Computed values

Task: estimate the GGA-PBEsol result for La2VNiO6 (R-3, #148) (remark: not the ground state).
Answer: density 6.978 g/cm^3, average nearest-neighbor distance ⟨d_NN⟩ 2.018 Å, a 5.527 Å, lattice parameter c 13.05 Å and average nearest-neighbor distance at the 6-coordinate V site 1.911 Å

Q: What does r²SCAN give for TiNb2Fe2Pd (I4mm)?
A: The density is 8.707 g/cm^3, the average nearest-neighbor distance ⟨d_NN⟩ is 2.607 Å, the a is 4.076 Å, the lattice parameter c is 20.74 Å, the average distance from Ti to its 8 nearest neighbors is 2.620 Å and the average distance from Nb to its 8 nearest neighbors is 2.703 Å.

Q: What does r²SCAN give for ordered Ba0.5Ca1.5IrAgN (Fmmm, #69)?
A: The density is 7.048 g/cm^3, the average nearest-neighbor distance ⟨d_NN⟩ is 2.446 Å, the a is 7.529 Å, the b lattice parameter is 10.31 Å, the lattice parameter c is 10.76 Å and the average distance from Ba to its 2 nearest neighbors is 2.808 Å.

As measured, unstrained KTaO3 (perovskite type, Pm-3m) has a density of 7.013 g/cm³ (X-ray cell volume).
Task: estimate the r²SCAN result for potassium tantalate (Pm-3m, #221) (-1.2% [001] uniaxial strain).
Answer: density 7.065 g/cm^3, average nearest-neighbor distance ⟨d_NN⟩ 2.149 Å, shortest Ta nearest-neighbour distance 1.971 Å, first-shell Ta bond distance (max.) 1.999 Å and average transverse strain 0.187 %

Task: estimate the rVV10 result for ordered Si0.25Ge0.75S (Cm, #8).
Answer: density 3.219 g/cm^3, average nearest-neighbor distance ⟨d_NN⟩ 2.238 Å, a 6.931 Å, b lattice parameter 8.381 Å, lattice parameter c 6.869 Å and conventional unit cell angle β 104.6 degrees

In the lab, Li2ZrF6 (P-31m) shows a = 4.973, c = 4.658 Å (hexagonal).
Task: estimate the r²SCAN result for Li2ZrF6 (P-31m).
Answer: density 3.692 g/cm^3, average nearest-neighbor distance ⟨d_NN⟩ 2.007 Å, a 4.951 Å, lattice parameter c 4.641 Å and average distance from Li to its 6 nearest neighbors 2.005 Å

Task: estimate the r²SCAN result for Nb5WSn2 (P-4m2, #115).
Answer: density 10.08 g/cm^3, average nearest-neighbor distance ⟨d_NN⟩ 2.691 Å, a 5.247 Å, lattice parameter c 5.303 Å and average nearest-neighbor distance at the 14-coordinate W site 3.050 Å

Q: What does r²SCAN give for HfNb2Si6 (C222)?
A: The density is 6.554 g/cm^3, the average nearest-neighbor distance ⟨d_NN⟩ is 2.593 Å, the a is 4.857 Å, the b lattice parameter is 8.357 Å, the lattice parameter c is 6.652 Å and the average nearest-neighbor distance at the 10-coordinate Nb site is 2.728 Å.